At the r2SCAN+D3(BJ) level, Se [C2/m] shows a shortest Se nearest-neighbor distance of 2.614 Å.